Compound, Space group, Theory, L* (CIELAB colour), CIELAB red-green coordinate a*, b*, Metric chroma C*ab
Sc8CuC4, I4/m, r2SCAN meta-GGA, 66, 3, 2, 3